DFT results

## BaSrBiF2 [I4mm], (100) surface, 8.2 Å film
PBEsol results
workfunction: 2.75 eV

## cubic Nb3Ti(110) [Fm-3m], 13.8 Å thick film
HSE06 results
workfunction: 4.61 eV

## tetragonal Al3AuY4(110) [P4/mmm], 12.6 Å thick film
rev-vdW-DF2 results
workfunction: 3.83 eV

## AuSnSb2 [Cmmm], (100) surface, 5.9 Å film
LDA results
workfunction: 3.75 eV

## tetragonal Cu5HfSc4(110) [P4/mmm], 9.0 Å thick film
PBEsol results
workfunction: 3.64 eV

## hexagonal AgGeSc(10-10) [P-62m], 7.9 Å thick film
PBEsol results
workfunction: 3.85 eV

## NbPtSi [Pnma], (010) surface, 9.5 Å film
r2SCAN results
workfunction: 4.63 eV

## V2MnPd8, (100) film, about 13 Å thick (on the ordered crystal's own axes)
HSE06 results
remark: doubtful
workfunction: 3.97 eV

## Cu3Sn [Pm-3m], (111) surface, 4.4 Å film
LDA results
workfunction: 4.74 eV

## cubic BaInMgSr(110) [F-43m], 8.8 Å thick film
vdW-DF results
workfunction: 1.85 eV

## ScZrPtPd, (110) film, about 9 Å thick, with Cu for the outermost Pd
LDA results
workfunction: 3.23 eV

## tetragonal Al5PdRh4(110) [P4/mmm], 8.3 Å thick film
rev-vdW-DF2 results
workfunction: 4.99 eV